A neutral F vacancy (VF) in tetragonal RaCdSbF (P4/nmm, No. 129) (supercell size: 32 atoms, reference: pure elements) was studied in DFT-PBEsol, where its formation energy equals 5.60 eV.

Within WC, orthorhombic BaCaCdSb2 (Cmc21, No. 36) is found to have a mean electron effective mass of 0.25 electron masses.

tetragonal lithia (P42/mnm, No. 136) was studied in sX-LDA, where its calculated smallest direct gap equals 4.885 eV.

A neutral Pt vacancy (VPt) (site 4 of 4) in tetragonal Ti2Pt9In (P4/mmm, No. 123) (supercell of 24 atoms) was studied in DFT-PBEsol, where its density of states within about 0.4 eV of the Fermi level equals 0.422 states/eV per atom.